Simulation summary

Calculations on Cl₈O₂Se₂Sn (#15) with r2SCAN+rVV10 shifted to the HSE06 gap yield a real part of the refractive index at 589 nm with the electric field 19° off the a axis of 1.87, a refractive index at 23° from [001] at a wavelength of 589 nm of 1.99 and a b-axis refractive index at 589 nm of 2.01.
Calculations on BInS₂ (#166) with r2SCAN shifted to the HSE06 gap yield an ordinary refractive index at 589 nm of 3.31 and a c-axis refractive index at 589 nm of 3.11.
Calculations on Br₂Mn₄O₇SiTe (#11) with r2SCAN+U+rVV10 shifted to the HSE06 gap yield a b-axis refractive index at 589 nm of 1.98, a refractive index at 22° from [001] at a wavelength of 589 nm of 1.99 and a real part of the refractive index at 589 nm with the electric field 18° off the a axis of 2.12.
With r2SCAN+rVV10 shifted to the HSE06 gap, we obtain for LiNaPaSe₃ (#11) a real part of the refractive index at 589 nm with the electric field 29° off the a axis of 2.39, a refractive index at 589 nm for light polarized at 26° to b of 2.60 and a refractive index at 39° from [001] at a wavelength of 589 nm of 2.65.
Calculations on NaO₄SiYb (#62) with r2SCAN shifted to the HSE06 gap yield an index of refraction along a at a wavelength of 589 nm of 1.64, a b-axis refractive index at 589 nm of 1.62 and a c-axis refractive index at 589 nm of 1.61.
Calculations on CaMoO₆Se (#2) with r2SCAN shifted to the HSE06 gap yield a refractive index at 27° from [001] at a wavelength of 589 nm of 2.08, a real part of the refractive index at 589 nm with the electric field 33° off the a axis of 2.12 and a refractive index at 589 nm for light polarized at 9° to b of 2.24.
With r2SCAN+rVV10 shifted to the HSE06 gap, we obtain for CsHgAl2I8 (P-3) an ordinary refractive index at 589 nm of 2.45 and a c-axis refractive index at 589 nm of 2.30.
With r2SCAN+rVV10 shifted to the HSE06 gap, we obtain for F₈OSb₂ (#12) a RI (λ = 589 nm, ⊥ ab plane) of 1.49, a b-axis refractive index at 589 nm of 1.49 and an index of refraction along a at a wavelength of 589 nm of 1.51.
With r2SCAN shifted to the HSE06 gap, we obtain for Ge7Si25 (P1) an index of refraction at 589 nm for light polarized almost perpendicular to the ac-plane of 3.88, a real part of the refractive index at 589 nm with the electric field 10° off the a axis of 3.89 and a principal refractive index at 589 nm (axis nearly normal to the ab plane) of 3.90.
With r2SCAN+rVV10 shifted to the HSE06 gap, we obtain for AgAlTe2 (I-42d) an ordinary refractive index at 589 nm of 3.06 and a c-axis refractive index at 589 nm of 3.08.
With r2SCAN+rVV10 shifted to the HSE06 gap, we obtain for PrRb₃Se₆Tb₂ (#12) a RI (λ = 589 nm, ⊥ ab plane) of 2.31, a b-axis refractive index at 589 nm of 2.47 and an index of refraction along a at a wavelength of 589 nm of 2.47.
With r2SCAN+rVV10 shifted to the HSE06 gap, we obtain for AgAuBr₆K (#1) a refractive index at 589 nm for light polarized at 48° to b of 1.77, a real part of the refractive index at 589 nm with the electric field 52° off the a axis of 2.33 and a refractive index at 33° from [001] at a wavelength of 589 nm of 2.88.